We ran r2SCAN meta-GGA on B3PAsSb (P3m1) and found that its elastic stiffness c13 is 38.35 GPa, its elastic stiffness c33 is 336.5 GPa, its elastic stiffness c44 is 111.0 GPa, its Poisson's ratio (Hill) is 0.149, its calculated Vickers hardness (empirical relation) is 18.38 GPa and its polycrystalline longitudinal sound velocity is 7.698 km/s.